ωB97X-D3(BJ) run on reactant complex of the gas-phase reaction HfCp2Cl2 + cyclo[OSiH2OSiH2] → Hf(OSiH2OSiH2Cl)Cp2Cl, singlet; second reactant: a molecular model of a siloxane ring of two Si; surface modeled: silica finished: r_Hf–Cl (bond cleaved in the reaction) = 2.60 Å, Mayer bond order of the Hf–Cl bond broken in the reaction = 0.72, r_Si–O (bond cleaved in the reaction) = 1.72 Å, Mayer bond order of the Si–O bond broken in the reaction = 0.82, d(Hf–O) for the bond formed by the reaction = 2.18 Å, MBO of the Hf–O bond that forms in the reaction = 0.39